DFT results

| Compound | Case | Method | Remark | Result |
|---|---|---|---|---|
| amorphous SiO₂ with a surface OH density of 4.1 nm⁻² | C atom (in a molecule with no bond to the surface; bonded to H and 2 O) of intact adsorbed HCOOH, coverage 0.69 per nm² | r2SCAN ΔSCF on r2SCAN+rVV10 geometries | not checked against measurements; one small patch, and a learned potential made the glass; the surface is metastable, as it has a lower form; less sure, as electrons probably drifted into a level that the hole pulls down | E_B(C 1s) − E_B(C 1s of gaseous HCOOH, site bonded to H and 2 O) -0.18 eV; final-state (screening) part of the C 1s shift (relative to C bonded to H and 2 O in gaseous HCOOH) -1.12 eV |
| clean monoclinic HfO₂(-111) surface | C atom (in C4F5; bonded to 2 C) of reacted hexafluorobutadiene (split into C4F5 (on Hf and O) and F (on Hf)), coverage 0.76 per nm² | HSE06 ΔSCF on r2SCAN+rVV10 geometries | not checked against measurements; other products may be lower | core-level C 1s binding-energy shift (relative to C bonded to 2 C and F in gaseous C4F6) -3.77 eV |